First-principles data

Compound, Case, Functional, Final-state length of the newly formed Si–Cl bond [Å]
slab of Si(110) whose top-layer atoms are each capped with one H, "etch step (*Si)(*SiH)2Si• + CCl4(g) → (*Si)(*SiH)2SiCl + CCl3(g) (the dangling bond taking Cl from CCl4), computational cell spanning 1.25 nm² in the surface plane", r2SCAN+rVV10, 2.09